First-principles data

We ran DFT (r2SCAN) on CuMnScSe3 (P2_1/m, no. 11) and found that its energy separation to the next valence band of the same spin is 0.24 eV.
We ran r2SCAN+U on CrMo2O6V (R3, no. 146) and found that its energy separation to the next valence band of the same spin is 0.00 eV.